Calculated properties

According to r2SCAN meta-GGA, I on O's site at the inversion domain boundary of the type IDB* on (10-10) in ZnO (P63mc) (charge +1) has a Bader charge of I (on the site nearest the fault plane) of -0.42 e, a distance from I to its nearest atom (on the site nearest the fault plane) of 2.544 Å, a Bader charge of I (far from the fault) of -0.40 e and a distance from I to its nearest atom (far from the fault) of 2.564 Å. According to r2SCAN on r2SCAN+rVV10 geometries, an I atom (in I3Ti; bonded to Ti, and to Al of the surface; one of 3 alike) of reacted TiI4 (split into I3Ti (on Al and O) and I (on Al)) on clean α-Al2O3(0001) surface (coverage 0.73 per nm²) (remark: other products may be lower; less sure, as electrons probably drifted into a level that the hole pulls down) has a Bader charge of I (with the core hole, counting its charge) of 0.06 e and an adsorbate's gain of Bader electrons with the core hole (which overstates the charge transfer) of 0.24. At the r2SCAN on r2SCAN+rVV10 geometries level, an I atom (in H7HfIN3Si; bonded to Si) of the adsorbed product of the step Hf-N-H* + SiH2I2 → Hf-N-SiH2I* + HI (earlier: HfCl4 binds at N-H and loses Cl as HCl, then NH3 replaces the grafted group's Cl with NH2, releasing HCl (three times)) on NH2/NH-terminated β-Si3N4(0001) with 6.0 NH2 nm⁻² and 6.0 NH nm⁻² (coverage 0.67 per nm²) (remark: the product may have lower forms) shows a Bader charge of I (ground state) of -0.64 e, a Bader charge of I (with the core hole, counting its charge) of 0.08 e and an adsorbate's gain of Bader electrons with the core hole (which overstates the charge transfer) of 0.12. At the r2SCAN on r2SCAN+rVV10 geometries level, an I atom (bonded to Zr; one of 4 alike) of intact adsorbed ZrI4 on α-cristobalite SiO2(101) with 4.9 single silanols per nm² (coverage 0.61 per nm²) shows a Bader charge of I (ground state) of -0.47 e, a Bader charge of I (with the core hole, counting its charge) of 0.14 e, an adsorbate's gain of Bader electrons with the core hole (which overstates the charge transfer) of 0.07 and a range of the initial-state I 3d5/2 shifts over the like atoms (highest less lowest) of 0.32 eV. At the r2SCAN on r2SCAN+rVV10 geometries level, an I atom (in I3Ti; bonded to Ti, and to Si of the surface; one of 2 alike) of reacted TiI4 (split into I3Ti (on Si) and I (on Si)) on p(2×2) asymmetric-dimer reconstruction of clean Si(100) (coverage 0.85 per nm²) (remark: other products may be lower) shows a Bader charge of I (ground state) of -0.49 e, a Bader charge of I (with the core hole, counting its charge) of 0.05 e and an adsorbate's gain of Bader electrons with the core hole (which overstates the charge transfer) of 0.37. According to r2SCAN on r2SCAN+rVV10 geometries, an I atom (bonded to Si) of intact adsorbed SiH2I2 on 0.5 ML O(3-fold hollow)/Mo(110)-(2×1) (coverage 0.89 per nm²) (remark: at best metastable, as a reacted form is lower) has a Bader charge of I (ground state) of -0.50 e, a Bader charge of I (with the core hole, counting its charge) of 0.01 e and an adsorbate's gain of Bader electrons with the core hole (which overstates the charge transfer) of 0.63. According to r2SCAN on r2SCAN+rVV10 geometries, an I atom (bonded to 2 Zr of the surface) of reacted SiH2I2 (split into H2ISi (on O and Zr) and I (on Zr)) on bare monoclinic-phase ZrO2 (-111) substrate (coverage 0.75 per nm²) (remark: other products may be lower) has a Bader charge of I (ground state) of -0.63 e, a Bader charge of I (with the core hole, counting its charge) of 0.07 e and an adsorbate's gain of Bader electrons with the core hole (which overstates the charge transfer) of 0.27. According to r2SCAN on r2SCAN+rVV10 geometries, an I atom (bonded to Si) of intact adsorbed SiH2I2 on clean CoSi2(111) with the surface stacking sequence Si/Co/Si (coverage 0.91 per nm²) (remark: at best metastable, as a reacted form is lower) has a Bader charge of I (ground state) of -0.53 e, a Bader charge of I (with the core hole, counting its charge) of 0.01 e and an adsorbate's gain of Bader electrons with the core hole (which overstates the charge transfer) of 0.65. According to r2SCAN on r2SCAN+rVV10 geometries, an I atom (bonded to Si; accepting an H bond from O) of intact adsorbed SiH2I2 on amorphous InGaZnO4 with 6.9 OH groups/nm² (coverage 0.86 per nm²) (remark: one small patch, and a learned potential made the glass; the surface is metastable, as it has a lower form; at best metastable, as a reacted form is lower) has a Bader charge of I (ground state) of -0.55 e, a Bader charge of I (with the core hole, counting its charge) of 0.12 e and an adsorbate's gain of Bader electrons with the core hole (which overstates the charge transfer) of 0.15. According to r2SCAN on r2SCAN+rVV10 geometries, an I atom (bonded to Sb; one of 3 alike) of gaseous antimony triiodide (SbI3) (isolated molecule) has a Bader charge of I (ground state) of -0.32 e and a Bader charge of I (with the core hole, counting its charge) of 0.21 e. According to r2SCAN meta-GGA, I trapped at a vacancy of Ti in titanium(III) nitride (Fm-3m, cubic) (I next to 6 N and 4 Ti) has a Bader charge of I of 0.26 e and a Bader volume of I of 17.2 Å³. At the r2SCAN meta-GGA level, I on Te's site at the intrinsic stacking fault on (111) in cadmium(II) telluride (F-43m, cubic) (charge +1) shows a Bader charge of I (on the site nearest the fault plane) of -0.50 e, a distance from I to its nearest atom (on the site nearest the fault plane) of 3.097 Å, a Bader charge of I (far from the fault) of -0.50 e and a distance from I to its nearest atom (far from the fault) of 3.095 Å. At the r2SCAN on r2SCAN+rVV10 geometries level, an I atom (bonded to 3 Ru of the surface) of reacted HI (split into I (on Ru) and H (on Ru)) on Ru(0001), with a quarter layer of O in hcp hollows (2×2) (coverage 0.99 per nm²) (remark: other products may be lower) shows a Bader charge of I (ground state) of -0.10 e, a Bader charge of I (with the core hole, counting its charge) of 0.13 e and an adsorbate's gain of Bader electrons with the core hole (which overstates the charge transfer) of 0.77. According to r2SCAN on r2SCAN+rVV10 geometries, an I atom (in ISi; bonded to Si) of reacted SiI4 (split into ISi (on Rh) and 3 × I (on Rh)) on bare Rh(111) (coverage 1.01 per nm²) (remark: other products may be lower; a charge-transfer final state, so the main line may lie higher) has a Bader charge of I (with the core hole, counting its charge) of 0.01 e and an adsorbate's gain of Bader electrons with the core hole (which overstates the charge transfer) of 1.00. At the r2SCAN on r2SCAN+rVV10 geometries level, an I atom (bonded to Si of the surface) of intact adsorbed SiH2I2 on clean NiSi(010) (Pnma setting, b the shortest axis) (coverage 0.89 per nm²) (remark: the thin slab distorts; the surface is metastable, as it has a lower form; partly dissociated, with a bond stretched by over 18%; at best metastable, as a reacted form is lower) shows a Bader charge of I (ground state) of -0.45 e, a Bader charge of I (with the core hole, counting its charge) of 0.01 e and an adsorbate's gain of Bader electrons with the core hole (which overstates the charge transfer) of 0.63. At the r2SCAN on r2SCAN+rVV10 geometries level, an I atom (bonded to Si, and to Ni of the surface) of intact adsorbed SiI4 on bare NiAl(110) (coverage 1.08 per nm²) (remark: at best metastable, as a reacted form is lower) shows a Bader charge of I (ground state) of -0.30 e, a Bader charge of I (with the core hole, counting its charge) of 0.01 e and an adsorbate's gain of Bader electrons with the core hole (which overstates the charge transfer) of 0.82. At the r2SCAN on r2SCAN+rVV10 geometries level, an I atom (bonded to Si; one of 4 alike) of gaseous silicon tetraiodide (SiI4) (isolated molecule) shows a Bader charge of I (ground state) of -0.48 e and a Bader charge of I (with the core hole, counting its charge) of 0.13 e.